DFT results

Calculations on a two-dimensional structure of HfSnSSe₃ with HSE06 yield a cell length a of 6.510 Å, a length of lattice vector b of 7.634 Å and a thickness between the outermost atoms of 3.092 Å.
Calculations on Nb substituting for Zr (site 3 of 3) in HfZr3C2N2 (space group Pmm2) (1 in 12) with r2SCAN yield a cell length a of 3.272 Å, a length of lattice vector b of 4.601 Å, a unit-cell parameter c of 6.557 Å, a mean dopant–neighbour distance over the 6 closest atoms of 2.307 Å and a relative change in mean atomic volume of -0.811 %.
Calculations on monoclinic CuP₃O₈ (space group C2/m) with HSE06 yield a cell length a of 7.724 Å, a length of lattice vector b of 4.817 Å, a unit-cell parameter c of 8.545 Å, a ρ of 3.051 g cm⁻³, a ⟨d_NN⟩ of 1.552 Å and an average distance between Cu and its 2 nearest neighbours of 1.840 Å.
Calculations on a Hf atom occupying a Ti lattice site (14-fold site) in hexagonal Ti₆BSb₂ (space group P-62m) (1 of 18 replaced) with r2SCAN yield a cell length a of 7.042 Å, a unit-cell parameter c of 3.532 Å, a mean dopant–neighbour distance over the 2 closest atoms of 2.435 Å and a relative change in mean atomic volume of 1.158 %.
With r2SCAN, we obtain for a Hf atom occupying a Zr lattice site (site 2 of 2) in rhombohedral Zr₃V₂C₅ (space group R-3m) (1 of 12 replaced) (remark: doubtful: the cells may differ in a second way, such as a distortion that only some of them made, so their differences needn't come from the stated change) a cell length a of 3.199 Å, a unit-cell parameter c of 38.44 Å and a relative change in mean atomic volume of -0.042 %.
Calculations on a Ga atom occupying a Zn lattice site in rhombohedral LaPd₄ZnAl₂ (space group R-3m) (1 of 4 replaced) with r2SCAN yield a cell length a of 4.271 Å, a unit-cell parameter c of 26.79 Å, a mean dopant–neighbour distance over the 8 closest atoms of 2.583 Å and a relative change in mean atomic volume of 0.336 %.
With r2SCAN, we obtain for a Mo atom occupying a Nb lattice site (site 5 of 7) in orthorhombic Nb₁₃Pd₃ (space group Amm2) (1 of 26 replaced) a cell length a of 6.602 Å, a length of lattice vector b of 9.252 Å, a unit-cell parameter c of 9.093 Å, a mean dopant–neighbour distance over the 14 closest atoms of 2.997 Å and a relative change in mean atomic volume of -0.406 %.
Calculations on an Au atom occupying a Cu lattice site in cubic GdAgCu₄ (space group F-43m) (1 of 16 replaced) with PBEsol yield a cell length a of 7.101 Å, a mean dopant–neighbour distance over the 6 closest atoms of 2.577 Å and a relative change in mean atomic volume of 2.030 %.